We ran LAK on r²SCAN geometries on an O atom (bonded to 1 In, 1 Ga and 1 Zn; 3.12 Å from the defect) at interstitial H (charge -1; as a hydroxyl; nearest metals Ga at 2.4 Å, In at 2.6 Å, In at 2.7 Å, Ga at 2.7 Å and Ga at 2.9 Å) in low-density amorphous InGaZnO₄ (5.53 g/cm³) (remark: such values missed their lab check; a learned potential made the glass; metals trap two of the electrons, and in HSE06 such forms are almost never as stable as charge +1) and found that its C_Q (e²qQ/h) of ¹⁷O is -4.49 MHz.